DFT results

compound & symmetry & system & method & remark & result \\
\hline
CCCCC* → CCC* + C2* on Ni-terminated δ-Ni₂Si(100) (b < a < c) & - & - & rev-vdW-DF2 & this method missed its lab check; the surface itself rearranges & activation energy from the adsorbed reactant 1.47 eV \\
Re/1H-WS₂ free-standing monolayer with one S2 double vacancy, both S atoms of a column removed (one Re atom) & - & at the transition state for passing through & r²SCAN+rVV10 & - & energy cost of deforming the sheet 5.47 eV \\
Pd2Al3 & P-3m1 & 0.2 at.% excess Al & r²SCAN + dilute-defect thermodynamics & this method missed its lab check on diffusion in compounds & Ea,eff for V_Al-mediated diffusion along [001] at 300 °C (formation + migration) 3.39 eV; effective activation energy of Al interstitial diffusion along the c axis at 300 °C (formation + migration) 0.96 eV \\
Sr₅Ti₄O₁₃ in the Ruddlesden-Popper structure & - & (001) film at +2% biaxial strain, space group Cmc21, the ideal Ruddlesden-Popper cell's axes a ≤ b & PBEsol on r²SCAN+rVV10 geometries & not checked against measurements & ⟨Z*aa⟩ of Sr 2.50 e; average Z*bb(Sr) 2.50 e; Born effective charge along c averaged over all Sr ions 2.64 e; ⟨Z*aa⟩ of Ti 6.36 e; average Z*bb(Ti) 6.36 e; Born effective charge along c averaged over all Ti ions 6.40 e \\
ionizing electron–Rh(CO)₃ collision in the gas phase that yields the Rh(CO)₂ cation, a neutral CO fragment and 2 free electrons & - & - & B2GP-PLYP-D3(BJ)//ωB97X-D3(BJ) & not checked against measurements; a ground state's spin is unsure & thermodynamic threshold (T = 0 K) 9.43 eV \\
gas-phase dissociative ionization e⁻ + SiMe3Et → SiMe2Et⁺ + CH3 + 2 e⁻ & - & - & PBE0-D3(BJ)//ωB97X-D3(BJ) & not checked against measurements & thermodynamic threshold (T = 0 K) 9.94 eV \\
SiI(a) → I(a) + Si(a) on the NiSi₂(111) surface terminated by Si & - & - & rev-vdW-DF2 & not checked against measurements & reaction energy for separately adsorbed reactants and products -0.41 eV \\
hydroxylated (-111) surface of monoclinic ZrO₂, with 4.5 bridging OH groups per nm² & - & MoO2Cl2 adsorbed on a full inhibitor layer of bis(dimethylamino)dimethylsilane (bound by SiMe2(NMe2)2 + H* → SiC4H12N* + C2H7N; 2.3 per nm²), less one molecule per cell,, 1.33 nm² cell & rev-vdW-DF2//r²SCAN+rVV10 & not checked against measurements & molecular adsorption energy (negative if bound) -2.34 eV \\
amorphous indium gallium zinc oxide with an atomic ratio of In:Ga:Zn = 4:2:3 & - & H atom (neighbours Ga at 1.58 Å (which has 3 O); nearest O at 2.52 and 2.66 Å) at an O vacancy holding one H (charge -1; as H on metal; the missing O was bonded to 1 In, 1 Ga and 2 Zn; nearest metals In at 1.4 Å, In at 2.1 Å, In at 2.1 Å, Zn at 3.0 Å and Ga at 3.4 Å) & HSE06 on r²SCAN geometries & such values missed their lab check, which had only other elements; a learned potential made the glass; metals trap two of the electrons, and in HSE06 such forms are almost never as stable as charge +1 & ²H quadrupole coupling C_Q (eQV_zz/h) 0.067 MHz; η (EFG) 0.07 \\
added sodium atom in borosilicate glass with B:Si = 4:15 & - & charge +1, mean over cells & r2SCAN & not checked against measurements; the glass is a bond-switching model & barrier for 10 Å migration out of its deepest site 0.48 eV \\
reaction Ru(C2H5)Cp(CO)* → Ru(C2H5)(CO)* + (Cp)* on Ru(10-15) & - & - & optB88-vdW//rev-vdW-DF2 & the same calculation in rev-vdW-DF2 missed its lab check; the barrier may be too low, as DFT didn't follow the whole path; the barrier may be far too high, as the path may not begin at the reactant's lowest pose & activation energy from the adsorbed reactant 0.42 eV \\
decomposition of adsorbed WO₂(C₂H₄)Cl to adsorbed WO₂Cl and adsorbed C₂H₄ on the W(110) surface & - & - & harmonic transition-state theory on RPBE//rev-vdW-DF2 & - & log10 of the forward rate constant in s⁻¹ at 200 °C 4.0; log10 of the forward rate constant in s⁻¹ at 300 °C 5.7; log10 of the forward rate constant in s⁻¹ at 400 °C 6.8; log10 of the reverse reaction rate per site in s⁻¹ at unit coverages and 300 °C 0.1 \\
gas-phase dipolar dissociation e⁻ + MnCl(CO)₃ → MnCl(CO)₂⁻ + CO⁺ + e⁻ & - & - & B2GP-PLYP-D3(BJ)//ωB97X-D3(BJ) & not checked against measurements; the double hybrid and the other functionals disagree; a ground state's spin is unsure & thermodynamic threshold (T = 0 K) 14.28 eV \\
monoclinic hafnium oxide & - & nitrogen-for-oxygen substitution neighboring a magnesium-for-hafnium substitution, in its lowest form at each charge & HSE06 & the supercell may bias an open shell's anisotropy; not checked against measurements & slope of the defect formation energy versus biaxial strain in the (001) plane (tensile positive) for charge state 0 -10 meV/%; strain derivative of the defect formation energy under uniaxial tension along [100], charge state 0 -38 meV/% \\
t-phase HfO₂ (space group P42/nmc) with 37.5 cation% Sn & - & stress-free, one quasi-random Hf20Sn12O64 cell & LDA & the same calculation in r2SCAN+rVV10 missed its lab check; the monoclinic phase is strongly distorted; the tetragonal cell is distorted, and is tetragonal only on average & energy relative to the m-phase 52.6 meV per formula unit \\
C15 NaAu₂ & - & r2SCAN structure & PBEsol + Boltzmann transport with a constant mean free path & not checked against measurements & transverse orbital magnetoresistance ratio averaged over three axes for field times mean free path of 100 T nm 1.2 %; transverse orbital magnetoresistance ratio averaged over three axes for field times mean free path of 1000 T nm 43 %; orbital magnetoresistance with field parallel to current (average of three axes, B times mean free path = 100 T nm) 0.52 %; orbital magnetoresistance with field parallel to current (average of three axes, B times mean free path = 1000 T nm) 26 % \\
interstitial H in non-crystalline Ga-Zn oxide of metal ratio Ga:Zn = 1:5 & - & 150-atom sample no. 3 & HISS + transition-state theory with r²SCAN prefactors & a learned potential made the glass; the activation energy is too high, to judge by measurements & log₁₀ Dq (cm² s⁻¹), q = +1, at 100 °C -17.0; log₁₀ Dq (cm² s⁻¹), q = +1, at 200 °C -13.7; log₁₀ Dq (cm² s⁻¹), q = +1, at 300 °C -11.5; log₁₀ Dq (cm² s⁻¹), q = +1, at 400 °C -10.0 \\
the aqueous conversion of [Ru(C2H7NO)2(H2O)2]³⁺ (octahedral, doublet, ligand bound by 2 alcohol OH and 2 amine N, protonated at coordinated alcohol O ×2) to [Ru(C2H7NO)2(H2O)4]³⁺ (octahedral, doublet, ligand bound by 2 amine N, protonated at alcohol O ×2) & - & balanced by liquid water; ligand, in any protonation state: ethanolamine & ωB97M-V/SMD//B3LYP-D4 with no outer waters & not checked against measurements & Gibbs energy change under standard-state conditions at 25 °C 42.7 kJ/mol \\
amorphous indium gallium zinc oxide with an atomic ratio of In:Ga:Zn = 3:1:1 & - & Ga atom (bonded to 4 O; 3.84 Å from the defect) at interstitial H (charge -1; as H on metal; nearest metals In at 1.8 Å, In at 2.2 Å, Ga at 2.6 Å, In at 2.8 Å and In at 3.4 Å) & HSE06 on r²SCAN geometries & such values missed their lab check; a learned potential made the glass; usually not the lowest form at this charge; includes a lasting rearrangement of the glass & C_Q(⁷¹Ga) 20.0 MHz \\
Ru(EtCp)2 adsorbed on bare Mo(110) & - & coverage 0.89 per nm², intact & vdW-DF2 & partly dissociated, with a bond stretched by over 18% & length of the shortest adsorbate-to-surface Ru-Mo bond 2.71 Å \\
native oxide of molybdenum, modeled as amorphous MoO₃ with 4.1 OH per nm² & - & reaction O-[C3H9Si]* + HfCl4 → O-HfCl3* + [C3H9Si]Cl at a full inhibitor layer of (dimethylamino)trimethylsilane (bound by SiMe3(NMe2) + H* → SiC3H9* + C2H7N; 2.7 per nm²), 1.46 nm² cell, gas at 10 Pa & transition-state theory on ωB97M-V//r²SCAN+rVV10 & not checked against measurements; an unconfirmed saddle; one patch of a glass that a learned potential made; with estimated vibrations & log10 of the rate constant from the adsorbed state in s⁻¹ at 250 °C -2.6 \\
aqueous reaction H3PO4 + Y(OH)2(OY(OH)2(H2O))(H2O) → Y(OH)2(OP(O)(OH)2)(H2O) + Y(OH)3(H2O) & - & undissociated molecules at 1 mol/L in pure water, no explicit solvent & ωB97M-V/C-PCM//B3LYP-D4 & checked against only a few measurements & reaction free energy at 25 °C 11.5 kJ/mol \\
amorphous indium gallium zinc oxide with an atomic ratio of In:Ga:Zn = 2:1:1 & - & O atom (bonded to 2 In and 1 Zn at 1.97 to 2.12 Å), defect-free, quenched sample 1 & HSE06 on r²SCAN geometries & such values missed their lab check; a learned potential made the glass & C_Q(¹⁷O) 6.22 MHz \\
unimolecular decomposition of AlHBr₂(g) to AlHBr(g) and Br(g) & - & - & CCSD(T)//ωB97X-D3(BJ) & not checked against measurements & bond dissociation energy (BDE) at 0 K 4.32 eV \\
gas-phase reaction SnH3(OtBu) → SnH3(OH) + Me2C=CH2 & - & - & transition-state theory on ωB97M(2)//PBE0-D3(BJ) & not checked against measurements & lg(k∞/s⁻¹) at T = 200 °C -13.1; lg(k∞/s⁻¹) at T = 300 °C -8.3; lg(k∞/s⁻¹) at T = 400 °C -5.0 \\
Al(CH₃)₃ + CH₃OH → Al(CH₃O)(CH₃)₂ + CH₄ (gas-phase protonolysis) & - & - & PW6B95-D3(BJ)//ωB97X-D3(BJ) & the same calculation in ωB97M-V missed its lab check on activation energies & enthalpic barrier at 298 K from infinitely separated reactants along the singlet reaction path -20.4 kJ/mol \\
reaction CoCp2* → Co(cyclo[CCHCHCHCH])(Cp)* + H* on Al/Co-terminated CoAl(110) & - & - & harmonic transition-state theory on RPBE//rev-vdW-DF2 & - & log10 γ at 300 °C, γ = reaction probability per gas-surface collision -6.7 \\
bulk InAs (F-43m) in which 1.56% of the arsenic sites are occupied by tellurium (impurity density 2.8×10²⁰ cm⁻³) & - & periodic array of neutral dopants, at the undoped r2SCAN+rVV10 lattice, no spin-orbit coupling & TASK on r²SCAN geometries & the same calculation in HSE06 missed its lab check & calculated doping-induced change in the separation of the host-like conduction and valence band edges 0.009 eV \\
gas-phase dissociative ionization e⁻ + SnCp2 → SnCp + Cp⁺ + 2 e⁻ & - & - & ωB97M-V//ωB97X-D3(BJ) & not checked against measurements & thermodynamic threshold (T = 0 K) 11.04 eV \\
bare tetragonal SrTiO3(001), SrO-ended & - & etch step *OH + *OH → *O + H2O(g) (H2O forming from OH and a neighbouring OH; once the site has reacted with 2 HF), 1.21 nm² cell & rev-vdW-DF2//r²SCAN+rVV10 & not checked against measurements; other bonds change too; the initial surface may have a lower form & reaction energy to the separated products, at the best site found 1.69 eV \\
In-Ga-O in the amorphous phase (In:Ga at. ratio 1:2) & - & O atom (bonded to 1 In and 2 Ga; 3.19 Å from the defect) at an O vacancy (charge +2; the missing O was bonded to 1 In and 2 Ga; nearest metals Ga at 2.1 Å, In at 2.1 Å, Ga at 2.2 Å, Ga at 2.6 Å and Ga at 3.4 Å) & LAK on r²SCAN geometries & such values missed their lab check; a learned potential made the glass; includes a lasting rearrangement of the glass & C_Q(¹⁷O) 4.00 MHz \\
MoO₂Cl₂ on bare tetragonal rutile SnO₂(110) & - & coverage 0.78 per nm², intact & ωB97M-V//r²SCAN+rVV10 & not checked against measurements; partly dissociated, with a bond stretched by over 18%; depends on the slab's thickness; at best metastable, as a reacted form is lower in r2SCAN+rVV10; a bond of the surface opens & E_ads (negative for stable adsorption) -2.03 eV \\